PBEsol ΔSCF on r²SCAN+rVV10 geometries run on bare (-111) surface of monoclinic HfO2, surface Hf atom (bonded to 6 O, and to F of the adsorbate; 1.3 Å below the adsorbate-free surface's top heavy atom) beside reacted HF (split into F (on Hf) and H (on O)), adsorbed at an areal density of 0.76/nm² (remark: its lab check passed, but had no case like this; other products may be lower; less sure for a transition metal in a compound) finished: core-level Hf 4f7/2 binding-energy shift (relative to the substrate's own line) = -0.04 eV